Relaxed structures from a DFT study of these cases:
- the reaction La(CF3COO)2* + F* + CF3COOH(g) → La(CF3COO)3* + HF(g) at a top La atom (originally bonded to 9 F) on LaF3(0001)
- the reaction La(CF3COO)3* → La vacancy + La(CF3COO)3(g) at a top La atom (originally bonded to 9 F) on LaF3(0001)
- the reaction La* + 3 F* → La vacancy + LaF3(g) at a top La atom (originally bonded to 9 F) on LaF3(0001)
- the reaction La* + 3 F* + 3 CF3COOH(g) → La vacancy + La(CF3COO)3(g) + 3 HF(g) at a top La atom (originally bonded to 9 F) on LaF3(0001)
- the etch reaction LaF3(s) + 3 CF3COOH(g) → La(CF3COO)3(g) + 3 HF(g) of bulk LaF3 (P-3c1)
- a top La atom (originally bonded to 9 F) carrying 2 CF3COO (the surface has 2 F fewer) on LaF3(0001)
- a top La atom (originally bonded to 9 F) carrying 3 CF3COO (the surface has 3 F fewer) on LaF3(0001)

They can include metastable forms and reference structures, such as a clean host or a free molecule. Learned potentials proposed many of the starting structures, and made any amorphous part.

A slab (C6F87La27O6), relaxed in r2SCAN+rVV10 with the first 24 atoms held:
126
Lattice="12.3864 0 0 6.1932 10.727 0 0 0 30" pbc="T T F"
F 9.851 0.834 6.003
F 6.738 0.966 6.004
F 1.99 1.778 6.003
F 3.66 4.408 6.004
F 12.938 4.535 6
F 8.18 5.353 6.004
F 9.845 7.982 6
F 6.738 8.114 6.003
F 14.376 8.937 6
F 10.323 3.577 6.57
F 16.513 7.152 6.57
F 10.322 10.725 6.57
F 0 0 7.025
F 6.193 3.575 7.03
F 12.386 7.151 7.018
La 8.314 2.275 7.205
La 4.007 2.389 7.205
La 12.455 2.486 7.204
La 14.505 5.848 7.205
La 10.198 5.968 7.205
La 6.259 6.062 7.205
La 8.312 9.424 7.204
La 16.392 9.543 7.204
La 12.455 9.638 7.205
F 14.45 3.578 8.02
F 8.257 7.153 8.027
F 14.452 10.723 8.026
F 2.282 0.909 8.419
F 5.84 1.139 8.429
F 10.458 1.518 8.411
F 8.486 4.484 8.408
F 12.03 4.711 8.403
F 4.26 5.1 8.408
F 14.668 8.065 8.4
F 5.842 8.3 8.396
F 10.455 8.68 8.398
F 8.084 2.163 9.606
F 12.662 2.337 9.608
F 4.014 2.653 9.602
F 14.262 5.752 9.603
F 6.47 5.914 9.594
F 10.245 6.221 9.595
F 8.085 9.327 9.612
F 12.65 9.473 9.616
F 16.426 9.786 9.625
F 4.133 0.022 10.346
F 10.317 3.566 10.345
F 4.13 7.14 10.301
La 12.36 4.719 10.831
La 4.099 4.796 10.831
La 8.302 4.77 10.833
La 6.172 8.292 10.812
La 14.505 8.342 10.82
La 10.302 8.39 10.813
La 2.101 1.208 10.863
La 6.191 1.16 10.873
La 10.294 1.231 10.855
F 6.186 3.58 10.977
F 12.392 7.156 11.024
F 6.195 10.712 11.02
F 8.265 7.158 11.239
F 14.45 3.587 11.287
F 14.45 10.707 11.283
F 10.368 5.648 12.036
F 5.892 6.056 12.035
F 14.722 6.165 12.042
F 4.187 2.103 12.052
F 12.127 2.474 12.065
F 8.437 2.574 12.062
F 16.576 9.157 12.098
F 12.062 9.675 12.076
F 8.545 9.755 12.076
F 10.224 0.843 13.222
F 12.641 4.944 13.234
F 8.063 5.035 13.233
F 10.285 8.045 13.242
F 6.569 8.349 13.218
F 1.894 1.401 13.33
F 4.049 4.523 13.301
F 14.184 8.472 13.251
F 6.416 1.287 13.362
F 10.328 3.544 13.688
F 4.149 7.128 13.774
F 4.118 0.023 13.858
La 14.52 6.024 14.422
La 6.191 6.088 14.434
La 4.094 2.339 14.461
La 8.366 2.432 14.535
La 12.292 2.449 14.541
La 10.329 5.82 14.452
La 16.48 9.443 14.509
La 8.371 9.483 14.466
La 12.273 9.509 14.467
F 6.168 3.656 14.707
F 6.236 10.679 14.74
F 14.442 3.639 14.85
F 12.395 7.13 14.851
F 14.387 10.664 14.943
F 8.292 7.133 14.974
F 10.334 1.62 15.629
F 8.794 4.484 15.644
F 5.724 8.123 15.637
F 11.868 4.518 15.665
F 14.958 8.003 15.677
F 10.337 8.823 15.668
O 2.537 0.843 15.929
O 4.179 5.348 15.947
O 5.642 0.845 15.963
C 1.671 1.02 16.848
C 6.551 1.08 16.82
O 7.336 2.024 16.843
C 4.499 4.481 16.823
O 13.183 1.878 16.898
O 4.181 3.294 16.858
F 6.553 5.557 17.205
F 7.796 9.441 17.27
F 12.84 9.481 17.25
C 5.481 5.032 17.886
C 7.916 10.643 17.932
C 12.888 10.696 17.891
F 7.845 0.03 18.537
F 4.937 6.02 18.59
F 9.079 10.625 18.572
F 5.939 4.108 18.707
F 6.931 10.716 18.805
F 11.888 10.723 18.766

A slab (C6F87La27O6), relaxed in r2SCAN+rVV10 with the first 24 atoms held:
126
Lattice="12.3864 0 0 6.1932 10.727 0 0 0 30" pbc="T T F"
F 9.851 0.834 6.003
F 6.738 0.966 6.004
F 1.99 1.778 6.003
F 3.66 4.408 6.004
F 12.938 4.535 6
F 8.18 5.353 6.004
F 9.845 7.982 6
F 6.738 8.114 6.003
F 14.376 8.937 6
F 10.323 3.577 6.57
F 16.513 7.152 6.57
F 10.322 10.725 6.57
F 0 0 7.025
F 6.193 3.575 7.03
F 12.386 7.151 7.018
La 8.314 2.275 7.205
La 4.007 2.389 7.205
La 12.455 2.486 7.204
La 14.505 5.848 7.205
La 10.198 5.968 7.205
La 6.259 6.062 7.205
La 8.312 9.424 7.204
La 16.392 9.543 7.204
La 12.455 9.638 7.205
F 14.449 3.578 8.018
F 8.258 7.152 8.025
F 14.452 10.723 8.024
F 2.279 0.908 8.42
F 5.84 1.142 8.43
F 10.461 1.516 8.411
F 8.484 4.482 8.409
F 12.029 4.713 8.403
F 4.262 5.098 8.41
F 14.666 8.063 8.4
F 5.842 8.303 8.398
F 10.457 8.68 8.398
F 8.093 2.155 9.607
F 12.663 2.346 9.609
F 4.003 2.65 9.604
F 14.266 5.748 9.604
F 6.473 5.924 9.595
F 10.241 6.221 9.595
F 8.091 9.321 9.612
F 12.652 9.479 9.617
F 16.417 9.784 9.625
F 4.131 7.14 10.307
F 4.133 0.023 10.354
F 10.316 3.566 10.352
La 12.361 4.719 10.831
La 4.097 4.794 10.832
La 8.302 4.773 10.833
La 6.175 8.29 10.812
La 14.506 8.343 10.82
La 10.299 8.389 10.814
La 2.1 1.211 10.864
La 6.194 1.159 10.874
La 10.292 1.229 10.853
F 6.187 3.581 10.951
F 12.391 7.156 11.015
F 6.194 10.712 11.001
F 8.266 7.158 11.242
F 14.449 3.587 11.292
F 14.449 10.706 11.287
F 10.375 5.652 12.037
F 5.892 6.044 12.037
F 14.713 6.167 12.043
F 4.199 2.111 12.058
F 12.128 2.463 12.066
F 8.421 2.579 12.064
F 16.587 9.16 12.097
F 12.059 9.664 12.077
F 8.536 9.764 12.078
F 10.204 0.843 13.219
F 12.646 4.924 13.234
F 8.069 5.048 13.236
F 10.262 8.047 13.244
F 6.578 8.331 13.219
F 1.906 1.421 13.334
F 4.039 4.523 13.304
F 14.197 8.487 13.251
F 6.423 1.268 13.363
F 10.324 3.544 13.687
F 4.149 7.128 13.771
F 4.118 0.024 13.862
La 14.52 6.023 14.422
La 6.19 6.088 14.435
La 4.087 2.339 14.469
La 8.365 2.424 14.537
La 12.293 2.456 14.537
La 10.32 5.82 14.453
La 16.478 9.445 14.506
La 8.376 9.475 14.467
La 12.278 9.514 14.466
F 6.168 3.65 14.698
F 6.238 10.679 14.711
F 12.393 7.13 14.824
F 14.442 3.641 14.871
F 8.29 7.13 14.996
F 14.39 10.663 14.957
F 10.338 1.617 15.625
F 8.789 4.477 15.646
F 5.718 8.125 15.636
F 11.863 4.523 15.666
F 14.95 7.999 15.676
F 10.347 8.82 15.668
O 2.529 0.834 15.938
O 4.18 5.345 15.942
O 5.646 0.849 15.964
C 1.651 1.004 16.846
C 6.549 1.076 16.831
C 4.502 4.488 16.828
O 13.163 1.862 16.892
O 7.345 2.011 16.858
O 4.199 3.297 16.867
F 6.548 5.572 17.214
F 7.808 9.419 17.261
F 12.842 9.478 17.253
C 5.468 5.061 17.894
C 7.879 10.623 17.926
C 12.857 10.69 17.902
F 7.788 0.025 18.592
F 4.915 6.065 18.569
F 9.018 10.63 18.61
F 5.914 4.155 18.74
F 11.825 10.703 18.739
F 6.861 10.673 18.764

A slab (C6F87La27O6), relaxed in r2SCAN+rVV10 with the first 24 atoms held:
126
Lattice="12.3864 0 0 6.1932 10.727 0 0 0 30" pbc="T T F"
F 9.851 0.834 6.003
F 6.738 0.966 6.004
F 1.99 1.778 6.003
F 3.66 4.408 6.004
F 12.938 4.535 6
F 8.18 5.353 6.004
F 9.845 7.982 6
F 6.738 8.114 6.003
F 14.376 8.937 6
F 10.323 3.577 6.57
F 16.513 7.152 6.57
F 10.322 10.725 6.57
F 0 0 7.025
F 6.193 3.575 7.03
F 12.386 7.151 7.018
La 8.314 2.275 7.205
La 4.007 2.389 7.205
La 12.455 2.486 7.204
La 14.505 5.848 7.205
La 10.198 5.968 7.205
La 6.259 6.062 7.205
La 8.312 9.424 7.204
La 16.392 9.543 7.204
La 12.455 9.638 7.205
F 14.45 3.578 8.021
F 8.257 7.153 8.026
F 14.452 10.723 8.026
F 2.283 0.91 8.421
F 5.839 1.138 8.428
F 10.457 1.518 8.412
F 8.486 4.484 8.408
F 12.03 4.711 8.402
F 4.259 5.101 8.408
F 14.668 8.065 8.399
F 5.842 8.299 8.397
F 10.454 8.68 8.398
F 8.083 2.165 9.607
F 12.662 2.338 9.608
F 4.018 2.653 9.604
F 14.262 5.753 9.602
F 6.469 5.912 9.595
F 10.245 6.222 9.595
F 8.085 9.326 9.612
F 12.65 9.474 9.616
F 16.424 9.787 9.623
F 4.132 0.021 10.349
F 10.318 3.566 10.349
F 4.13 7.141 10.304
La 12.362 4.719 10.831
La 4.099 4.796 10.832
La 8.302 4.77 10.834
La 6.172 8.292 10.812
La 14.504 8.342 10.819
La 10.299 8.388 10.815
La 2.1 1.208 10.865
La 6.19 1.16 10.873
La 10.294 1.23 10.857
F 6.186 3.581 10.984
F 12.391 7.156 11.023
F 6.194 10.711 11.02
F 8.263 7.158 11.241
F 14.451 3.586 11.287
F 14.449 10.708 11.284
F 10.368 5.651 12.036
F 5.894 6.057 12.037
F 14.716 6.162 12.04
F 4.185 2.1 12.056
F 12.131 2.472 12.066
F 8.438 2.573 12.065
F 16.576 9.16 12.092
F 12.06 9.673 12.075
F 8.542 9.756 12.077
F 10.23 0.844 13.225
F 12.641 4.937 13.232
F 8.06 5.033 13.234
F 10.278 8.048 13.243
F 6.56 8.354 13.222
F 14.187 8.475 13.247
F 1.893 1.397 13.338
F 4.053 4.521 13.3
F 6.418 1.286 13.359
F 10.326 3.547 13.689
F 4.145 7.124 13.765
F 4.119 0.025 13.862
La 14.516 6.022 14.419
La 6.188 6.087 14.434
La 4.093 2.339 14.466
La 8.365 2.432 14.538
La 12.29 2.451 14.542
La 10.323 5.823 14.452
La 16.481 9.437 14.5
La 8.372 9.487 14.468
La 12.276 9.512 14.465
F 6.169 3.653 14.717
F 14.443 3.637 14.85
F 12.392 7.131 14.84
F 6.234 10.678 14.753
F 14.393 10.665 14.936
F 8.288 7.137 14.975
F 10.333 1.635 15.634
F 8.787 4.488 15.646
F 5.711 8.114 15.64
F 11.869 4.523 15.663
F 14.952 8.001 15.672
F 10.34 8.825 15.669
O 2.539 0.841 15.94
O 4.171 5.346 15.938
O 5.653 0.848 15.962
C 6.557 1.07 16.829
C 4.493 4.489 16.823
C 1.666 1.021 16.852
O 13.189 1.89 16.9
O 7.358 2.001 16.858
O 4.186 3.299 16.863
F 6.535 5.582 17.211
F 12.847 9.472 17.243
F 7.784 9.437 17.261
C 5.46 5.059 17.889
C 7.887 10.638 17.929
C 12.86 10.682 17.898
F 7.788 0.014 18.593
F 4.903 6.055 18.574
F 9.034 10.62 18.598
F 5.916 4.15 18.727
F 11.824 10.692 18.729
F 6.882 10.705 18.782

A slab (C6F87La27O6), relaxed in r2SCAN+rVV10 with the first 24 atoms held:
126
Lattice="12.3864 0 0 6.1932 10.727 0 0 0 30" pbc="T T F"
F 9.851 0.834 6.003
F 6.738 0.966 6.004
F 1.99 1.778 6.003
F 3.66 4.408 6.004
F 12.938 4.535 6
F 8.18 5.353 6.004
F 9.845 7.982 6
F 6.738 8.114 6.003
F 14.376 8.937 6
F 10.323 3.577 6.57
F 16.513 7.152 6.57
F 10.322 10.725 6.57
F 0 0 7.025
F 6.193 3.575 7.03
F 12.386 7.151 7.018
La 8.314 2.275 7.205
La 4.007 2.389 7.205
La 12.455 2.486 7.204
La 14.505 5.848 7.205
La 10.198 5.968 7.205
La 6.259 6.062 7.205
La 8.312 9.424 7.204
La 16.392 9.543 7.204
La 12.455 9.638 7.205
F 8.26 0.004 8.013
F 14.451 3.578 8.009
F 8.254 7.145 8.013
F 2.25 0.91 8.415
F 5.848 1.169 8.43
F 10.47 1.514 8.404
F 8.471 4.472 8.409
F 12.038 4.738 8.392
F 4.278 5.084 8.406
F 14.635 8.058 8.395
F 5.844 8.318 8.386
F 10.483 8.648 8.408
F 8.142 2.155 9.632
F 12.645 2.421 9.607
F 3.97 2.615 9.617
F 14.331 5.719 9.622
F 6.462 5.963 9.613
F 10.198 6.167 9.609
F 8.151 9.288 9.594
F 12.652 9.559 9.63
F 16.354 9.754 9.616
F 4.131 7.156 10.316
F 4.122 0.005 10.379
F 10.321 3.565 10.46
F 6.193 10.706 10.698
La 2.089 1.222 10.833
La 10.291 1.199 10.814
F 6.17 3.579 10.803
La 12.382 4.742 10.806
La 4.082 4.805 10.835
La 8.289 4.785 10.827
F 12.415 7.169 10.754
La 6.2 8.281 10.785
La 10.308 8.367 10.841
La 14.507 8.368 10.822
La 6.189 1.146 10.872
F 8.245 0.01 11.22
F 2.07 3.566 11.226
F 8.277 7.158 11.169
F 4.274 2.05 12.1
F 12.114 2.258 12.08
F 8.311 2.709 12.14
F 10.547 5.739 12.088
F 5.787 5.975 12.108
F 14.705 6.295 12.119
F 16.739 9.19 12.112
F 11.999 9.59 12.137
F 8.416 9.849 12.063
F 12.912 4.482 13.13
F 9.848 0.884 13.16
F 8.22 5.388 13.168
F 6.687 8.126 13.161
F 14.424 8.881 13.189
F 3.761 4.463 13.277
F 9.96 8.169 13.291
F 6.433 1.095 13.434
F 2.081 1.457 13.394
F 12.447 7.049 13.749
F 12.298 0.041 13.865
F 10.354 3.585 13.909
F 6.261 3.702 14.073
F 4.147 7.142 14.291
La 8.137 9.567 14.414
La 4.239 2.4 14.479
La 8.338 2.378 14.528
La 12.381 2.436 14.462
La 14.403 5.839 14.495
La 10.295 6.003 14.501
La 6.344 6.077 14.51
La 16.434 9.587 14.475
F 10.303 10.677 14.502
La 12.422 9.349 14.559
F 2.071 3.458 15.128
F 8.226 0.006 15.194
F 8.294 7.289 15.214
F 10.523 1.393 15.541
F 8.473 4.547 15.549
F 12.186 4.9 15.509
F 5.996 8.727 15.536
F 14.284 7.973 15.572
F 10.954 7.949 15.73
O 4.271 4.861 15.832
O 1.517 0.757 16.031
O 6.2 1.916 16.05
O 3.383 1.722 16.827
O 12.157 10.548 16.826
C 6.371 0.978 16.893
C 2.186 1.439 16.869
C 4.645 5.512 16.86
O 5.773 5.976 17.036
F 12.675 2.717 17.411
F 14.706 5.581 17.39
F 8.415 1.946 17.533
C 3.555 5.809 17.92
C 1.302 2.015 18.002
C 7.279 1.407 18.069
F 15.982 7.08 18.306
F 0.747 1.044 18.725
F 7.639 0.4 18.847
F 6.7 2.35 18.812
F 1.951 2.839 18.804
F 3.693 5.027 18.984
